Simulation summary

WC-type WN, dilute Sc replacing W (Sc_W) by r2SCAN => heat of solution at saturation -1.52 eV, change of volume 0.9 Å³ per solute atom
Cu2BeSiS4 (space group I-42m, #121), Si vacancy (V_Si), at the chemical potential limit most favorable to the defect by r2SCAN with HSE06 band edges (remark: further charges may be stable) => formation energy with Fermi level at valence band top (charge +2) 4.18 eV, formation energy with Fermi level at valence band top (charge 0) 3.62 eV, formation energy with Fermi level at valence band top (charge -1) 4.52 eV, formation energy with Fermi level at valence band top (charge -2) 5.91 eV, formation energy with Fermi level at valence band top (charge -3) 7.78 eV, formation energy with Fermi level at valence band top (charge -4) 10.23 eV
YAM (Y4Al2O9), Cl replacing O (Cl_O), 4e site, x = 0.08, y = 0.51, z = 0.39, in the growth limit that most favours the defect by r2SCAN with HSE06 band edges => formation energy with Fermi level at valence band top (charge +1) -3.46 eV, formation energy with Fermi level at valence band top (charge -1) 7.44 eV
cubic Y2O3 (space group Ia-3, #206), Ge replacing Y paired with an O self-interstitial (Ge_Y–O_i) by HSE06 (remark: Ge_Y–O_i(-1) is lower with its parts further apart) => net spin moment (charge -1) 0 μB
K3Zr(SO4)F5·H2O (space group P21/c, #14), (0 1 1) surface plane, H-terminated, with K2F2 (out of K2O2F3), F (out of FH), O, a half-occupied layer of Zr2H2, F, K, H (out of FH), O2F (out of K2O2F3), FH and O beneath, from the bulk band edges by HSE06 => electron affinity -0.20 eV
Mg2C (space group Fm-3m, #225), P replacing C (P_C), at the chemical potential limit most favorable to the defect by r2SCAN with HSE06 band edges => formation energy with Fermi level at valence band top (charge +1) -0.79 eV, formation energy with Fermi level at valence band top (charge 0) 0.59 eV
Sr2V0.5Sn0.5O4 (space group I4/mmm, #139), random-alloy phase by HSE06 => calculated band gap 2.78 eV
YSc3O6 (space group P21/m, #11), H interstitial (H_i) by HSE06 => transition level above valence band (+1/-1) 3.60 eV, transition level below conduction band (+1/-1) 0.67 eV
Sr2YAg5S6 (space group C2/m, #12), Sr-on-Y antisite defect (Sr_Y), at the chemical potential limit most favorable to the defect by r2SCAN with HSE06 band edges => formation energy with Fermi level in mid gap -0.21 eV
Zn3TeS2 (space group Cc, #9), S self-interstitial (S_i), at the chemical potential limit most favorable to the defect by r2SCAN with HSE06 band edges (remark: further charges may be stable) => formation energy with Fermi level in mid gap 2.82 eV
Ge (space group P43212, #96), (0 0 1) surface plane, terminated by a half-occupied layer of Ge, with Ge, Ge, Ge and Ge beneath by r2SCAN => surface energy 1.01 J/m²; vs experimental value: Ge (Fd-3m): surface energy 1.06 J/m² ({111} implied)
Tb3WO6(BO3) (space group P63, #173), (11-20) surface plane, Tb-terminated, with TbO2 beneath by r2SCAN => outer atoms move out from slab middle (Tb) -0.39 Å